Calculated properties

Q: What does ωB97M-V//ωB97X-D3(BJ) give for gaseous Te(OMe)⁺ (cation of: methoxotellurium)?
A: The ground-state spin multiplicity is 3.